Simulation summary

SrHgO$_{2}$ (No. 166), substitutional In on the Hg site, 1 out of 7 by MS1 (remark: doubtful: it includes the strain energy of another functional's geometry) => ΔE$_{sub}$ 0.42 eV